compound & space group & system & functional & remark & result \\
\hline
Sr2YAg5S6 (strontium yttrium silver sulfide) & No. 12 & - & DFT (r2SCAN) & without LO-TO splitting & highest zone-center phonon 334 cm-1 \\
MgZr(SO4)3 & No. 161 & holes & HSE06 with spin–orbit coupling & The holes are so heavy that they may hop rather than move in bands, which the calculation assumes & Seebeck coefficient at 300 K (doping 1e+18 per cm³) 682 μV/K; Seebeck coefficient at 300 K (doping 1e+19 per cm³) 484 μV/K; Seebeck coefficient at 300 K (doping 1e+20 per cm³) 291 μV/K; Seebeck coefficient at 300 K (doping 1e+21 per cm³) 131 μV/K \\